Calculated properties

Calculations on tetrakis(tert-butoxo)hafnium adsorbed on a full inhibitor layer of butanethiol (bound by BuSH → C4H9* + S* + ½ H2; 2.7 per nm²) on bare W(110) slab (surface cell area 1.48 nm²) with r²SCAN+rVV10 (remark: not checked against measurements; the inhibitors move aside, over an unknown barrier) yield a molecular adsorption energy (negative if bound) of -0.94 eV.
With RPBE//r²SCAN+rVV10, we obtain for the reaction SiCl2(g) → SiCl2* (addition to dangling bonds; the Si atom bridges the two sites) at the two atoms of one dimer (bare Ge and bare Ge) on clean Ge(001)-2×1 (2.56 nm² cell) (remark: not checked against measurements) a reaction energy (from the separated reactants to the product) of -1.17 eV.
With transition-state theory on optB88-vdW//r²SCAN+rVV10, we obtain for (tert-butylimido)tris(dimethylamido)tantalum adsorbed on a full inhibitor layer of aniline (bound by aniline → C6H6N* + ½ H2; 1.9 per nm²), less one molecule per cell, on bare Ru(0001) slab (1.57 nm² slab cell, gas phase at 10 Pa) (remark: not checked against measurements; with estimated vibrations) a log10 of the equilibrium fractional coverage by the intact molecule, ignoring reactions (250 °C) of 0.0.
Calculations on Cl on O's site in amorphous In-Ga oxide (In:Ga = 1:2) (at an O site originally bonded to Ga at 1.82 Å, In at 2.10 Å, In at 2.21 Å, Fermi level at the conduction band minimum, against ½Cl2 and ½O2) with HSE06 (relaxed in HSE06) (remark: a learned potential made the glass; not checked against measurements; one site in one model) yield a formation energy (charge +1) of 1.49 eV.
Calculations on the reaction O-H* + Ru(EtCp)2 → O-Ru(EtCp)* + EtCpH (Ru(EtCp)2 = bis(ethylcyclopentadienyl)ruthenium) at a full inhibitor layer of acetic acid (bound by AcOH + OH* → C2H3O2* + H2O; 5.7 per nm²), less one molecule per cell, on wurtzite CoO(0001) with 5.7 bridging OH per nm² (a model of cobalt's native oxide) (1.40 nm² cell, gas at 10 Pa) with transition-state theory on r²SCAN+rVV10 (remark: not checked against measurements; from a constrained structure, not a true saddle; with estimated vibrations) yield a log10 of the prefactor of the reaction from the adsorbed state in s⁻¹ (250 °C) of 13.3 and a log10 of the rate constant of the reaction from the adsorbed state in s⁻¹ (250 °C) of -19.6.
With HSE06-D3//r²SCAN+rVV10, we obtain for SiCl4 adsorbed on the hydroxylated (1-102) surface of α-Al2O3 carrying 4.1 terminal and 4.1 bridging OH per nm² (undissociated, 0.82 molecules/nm²) (remark: not checked against measurements; at best metastable, as a reacted form is lower in r2SCAN+rVV10) an adsorption energy (negative if bound) of -1.35 eV.
Calculations on a layer of atomic H on the Cu(111) surface (H areal density 15.8 atoms nm⁻²) with RPBE on rescaled rev-vdW-DF2 geometries (remark: the same calculation in rev-vdW-DF2 missed its lab check on pure metals) yield a mean adsorption energy per H atom (H taken from gaseous ½ H2, negative if exothermic) of -0.01 eV.
With r²SCAN+rVV10//rev-vdW-DF2, we obtain for the reaction CCHCH2CCCH2CHC* → CCHCH2CCCHCHC* + H* on Rh(211) (remark: not checked against measurements; the slab's lower magnetic state isn't used) a reaction energy (each species adsorbed separately) of -0.62 eV.
With rev-vdW-DF2//r²SCAN+rVV10, we obtain for the etch step *AlF + *F → AlF2(g) (the Al is an adatom, and takes F from the terrace) on RuAl(110) with 4.0 F per nm² on its terrace (1.00 nm² cell) (remark: not checked against measurements; a higher saddle may lie on the way; its electronic state is in doubt; r2SCAN+rVV10's magnetism here may be an artefact) an activation barrier of 0.16 eV and a reverse barrier (from the adsorbed products) of 0.58 eV.
Calculations on an O vacancy filled by one H in amorphous In-Ga-Zn oxide, In:Ga:Zn atomic ratio 2:1:3 with DD-PBE0 (remark: a learned potential made the glass; not checked against measurements; leaves out sites that trap nothing; some of its traps are shallow in r2SCAN, and may ionise in a larger cell) yield a standard deviation over sites of the transition level (+1/-1) of 0.27 eV and a standard deviation over sites of the transition level (+1/-1, after any downhill hop at each charge) of 0.31 eV.
With LAK on r²SCAN geometries, we obtain for an O atom (bonded to 2 Ga and 1 Zn at 1.81 to 2.07 Å) in amorphous Ga-Zn oxide (Ga:Zn = 5:1) (defect-free, quenched sample 2) (remark: such values missed their lab check; a learned potential made the glass) a quadrupole coupling C_Q of ¹⁷O of -4.04 MHz.
Calculations on the reaction N-H* + Hf(NMe2)4 → N-Hf(NMe2)3* + HNMe2 (Hf(NMe2)4 = tetrakis(dimethylamido)hafnium) at a full inhibitor layer of methanesulfonic acid (bound by MeSO3H + NH2* → CH3SO3* + NH3; 3.4 per nm²), less one molecule per cell, on amorphous Si3N4 surface with 4.3 NH2 nm⁻² and 4.3 NH nm⁻² (surface cell area 1.16 nm²) with rev-vdW-DF2//r²SCAN+rVV10 (remark: not checked against measurements; its edge-sharing tetrahedra may be unusually reactive; one patch of a glass that a learned potential made; the slab has a lower form) yield a transition-state energy (relative to the separated reactants) of 0.62 eV, an activation barrier (from the adsorbed state) of 1.45 eV, a shift of the transition-state energy by the inhibitor (inhibited less uninhibited surface, each at its best site) of 1.25 eV, a reaction energy (from the separated reactants to the adsorbed products) of 0.30 eV and a reaction energy (from the separated reactants to the separated products) of 0.12 eV.